OH-terminated amorphous SiO2 (4.1 OH nm⁻²), Si atom (in a molecule with no bond to the surface; bonded to O and 3 C) of intact adsorbed SiMe3(OH), coverage 0.69 per nm²; r2SCAN on r2SCAN+rVV10 geometries (remark: one small patch, and a learned potential made the glass; the surface is metastable, as it has a lower form); net Bader charge of the silicon atom in the ground state: 2.90 e; atoms-in-molecules (AIM) charge on Si with the core vacancy present and its charge counted: 2.14 e; Bader electrons gained by the adsorbate upon core-hole creation (overestimates the charge transfer): 0.07
ordered Hf0.5Zr0.5O2 (Pc), Si_Hf–Sr_Hf complex, polar orthorhombic phase, Hf and Zr in alternate (001) planes, charge -2, atom: Si with 4 O at 1.66 to 1.72 Å, part of the defect; r²SCAN; net Bader charge on Si in the ground state: 3.16 e
β-Si3N4(10-10) slab terminated by 4.5 NH2 and 4.5 NH per square nanometer of surface, surface Si atom (bonded to 3 N, and to O of the adsorbate; 1.8 Å below the adsorbate-free surface's top heavy atom) beside reacted O3 (split into H2NO (with NH2 from the slab, with no bond to the surface) and O2 (on Si)), coverage 0.76 per nm²; r2SCAN on r2SCAN+rVV10 geometries (remark: other products may be lower); net Bader charge of the silicon atom in the ground state: 3.10 e; atoms-in-molecules (AIM) charge on Si with the core vacancy present and its charge counted: 3.11 e
Ir(111)-(2×2)-O (θ = 1/4, fcc sites), Si atom (bonded to 3 H, and to Ir of the surface) of intact adsorbed SiH3, coverage 0.98 per nm²; r2SCAN on r2SCAN+rVV10 geometries (remark: at best metastable, as a reacted form is lower); net Bader charge of the silicon atom in the ground state: 2.38 e; atoms-in-molecules (AIM) charge on Si with the core vacancy present and its charge counted: 1.25 e; Bader electrons gained by the adsorbate upon core-hole creation (overestimates the charge transfer): 1.06
OH- and H-passivated Si(100)-2×1 (one of each per dimer, OH lining one side of the row and H the other), surface Si atom (bonded to O and 2 Si, and to Br of the adsorbate; 1.5 Å below the adsorbate-free surface's top heavy atom) beside reacted Br2 (split into 2 × Br (on Si)), coverage 0.85 per nm²; r2SCAN on r2SCAN+rVV10 geometries (remark: the surface is metastable, as it has a lower form; other products may be lower); net Bader charge of the silicon atom in the ground state: 1.22 e; atoms-in-molecules (AIM) charge on Si with the core vacancy present and its charge counted: 0.38 e
niobium(IV) carbide (Fm-3m), vacancy-mediated migration of Si, on C's site, paired with a vacancy of C; r²SCAN; Bader charge on Si in the most stable configuration: -0.98 e; Si magnetic moment in the lowest-energy configuration: 0 μ_B; ΔV_rel (ground state): 10.6 Å3; d_min(Si-Nb) in the lowest-energy configuration: 2.38 angstrom
zircon-type hafnium orthosilicate, Si_Hf–Y_Hf complex, charge -1; r²SCAN; atoms-in-molecules (AIM) charge of one silicon atom 4.4 Å from the defect's center: 3.19 e
Si0.5Ge0.5(100)-(2×1), with one Cl on each dimer atom, surface Si atom (bonded to Cl and 2 Ge, and to O of the adsorbate; 1.7 Å below the adsorbate-free surface's top heavy atom) beside adsorbed atomic O, coverage 0.82 per nm²; r2SCAN on r2SCAN+rVV10 geometries (remark: one random arrangement of the alloy; a bond of the surface opens); net Bader charge of the silicon atom in the ground state: 1.81 e; atoms-in-molecules (AIM) charge on Si with the core vacancy present and its charge counted: 1.20 e
bare NiSi(010), in the setting Pnma, whose b is the shortest axis, surface Si atom (bonded to 4 Ni and Si, and to Si of the adsorbate; 0.2 Å above the adsorbate-free surface's top heavy atom; one of 2 alike) beside intact adsorbed SiF2, coverage 0.89 per nm²; r2SCAN on r2SCAN+rVV10 geometries (remark: the thin slab distorts; the surface is metastable, as it has a lower form; at best metastable, as a reacted form is lower); net Bader charge of the silicon atom in the ground state: 0.22 e; atoms-in-molecules (AIM) charge on Si with the core vacancy present and its charge counted: -0.78 e
clean (100) surface of TiN, Si atom (bonded to 4 Br, and to N of the surface) of intact adsorbed SiBr4, coverage 0.86 per nm²; r2SCAN on r2SCAN+rVV10 geometries (remark: partly dissociated, with a bond stretched by over 18%; at best metastable, as a reacted form is lower); net Bader charge of the silicon atom in the ground state: 1.39 e; atoms-in-molecules (AIM) charge on Si with the core vacancy present and its charge counted: 1.08 e; Bader electrons gained by the adsorbate upon core-hole creation (overestimates the charge transfer): 0.97
bare, unpassivated (001) surface of the C54 polymorph of TiSi2, surface Si atom (bonded to 2 Si and 4 Ti, and to Ge of the adsorbate; level with the adsorbate-free surface's top heavy atom; one of 2 alike) beside reacted GeCl4 (split into Ge (on Si) and 4 × Cl (on Ti)), coverage 0.64 per nm²; r2SCAN on r2SCAN+rVV10 geometries (remark: the thin slab distorts; the surface is metastable, as it has a lower form; other products may be lower); net Bader charge of the silicon atom in the ground state: -0.47 e; atoms-in-molecules (AIM) charge on Si with the core vacancy present and its charge counted: -1.02 e
Ta5N6 (P6_3/mcm), point defect Si_i; r²SCAN; QTAIM atomic charge q(Si): 3.04 e; atomic magnetic moment of silicon: 0 μ_B; V_rel: 2.5 Å3; shortest Si-N interatomic distance: 1.92 angstrom